Computed values

polar orthorhombic (Pca21) ZrO2 with La on 6.25% of the cation sites, Ti on 3.12% of the cation sites and compensating vacancies on 1.56% of the O sites, stress-free, one quasi-random Zr29La2TiO63 cell, lowest unconstrained path found for polarization reversal in 32 formula units; r2SCAN+rVV10; cell volume per cation at the saddle point: 34.52 Å3; calculated bandgap energy (at the transition state): 3.4 eV
bare Pt(111), H2O adsorbed on a full inhibitor layer of (dimethylamino)trimethylsilane (bound by SiMe3(NMe2) → SiC5H14N* + ½ H2; 1.8 per nm²), 1.67 nm² cell, gas at 10 Pa; transition-state theory on optB88-vdW//r2SCAN+rVV10 (remark: r2SCAN+rVV10 missed its lab check on layers' densities and losses); log10 of the equilibrium fractional coverage of the molecular (non-dissociated) precursor state at 250 °C, ignoring its reactions: -7.6
ZrAl in Cmcm, randomly located aluminum vacancy defects (V_Al), 6.2 per 100 lattice sites, or 12% of the Al sites; PBEsol; crystal density: 5.10 g/cm3; (V − V_perfect)/V_perfect at equal number of lattice sites (uncertainty ≥ 0.5 pp): -2.6 %
reaction Rh(EtCp)(CO)2* + O* → Rh(cyclo[C(CHCH3)CHCHCHCH])(CO)2* + OH* on Rh(111); harmonic transition-state theory on r2SCAN+rVV10//rev-vdW-DF2 (remark: the same calculation in rev-vdW-DF2 missed its lab check on barriers; the barrier may be too low, as DFT didn't follow the whole path; the slab's lower magnetic state isn't used); base-10 logarithm of the per-site forward rate constant in s⁻¹ at 200 °C and unit coverages: 3.9; base-10 logarithm of the per-site forward rate constant in s⁻¹ at 300 °C and unit coverages: 5.5; base-10 logarithm of the per-site forward rate constant in s⁻¹ at 400 °C and unit coverages: 6.6